Simulation summary

1. (001)Si/Al2O3 structure, Al atom (bonded to 5 O at 1.75 to 1.98 Å; 2.5 Å from the defect's centre; 2.0 Å into the amorphous Al2O3 from the interface) at an O vacancy with added 2 H (charge +2; 1.0 Å into the amorphous Al2O3 from the interface) in a stack: HSE06 (remark: one small model of the interface; includes a wider rearrangement of the stack; the passivant doesn't stay bonded at the defect) IAO-derived net atomic charge q(Al) in the ground state 1.29 e
2. amorphous Al2O3 film on amorphous InGaZn4O7, Al atom (bonded to 5 O at 1.75 to 2.08 Å; bonded to the added O; 2.1 Å into the amorphous Al2O3 from the interface) at interstitial O (charge -2; 0.3 Å into the amorphous Al2O3 from the interface) in a stack: HSE06 (remark: one small model of the interface; includes a wider rearrangement of the stack; atoms move off their sites) IAO-derived net atomic charge q(Al) in the ground state 1.32 e